First-principles data

PET-OMat-S (machine-learned potential) predicts that Mn in I4/mmm (at 6 GPa) has a ΔH relative to BCC of -57.63 meV atom⁻¹.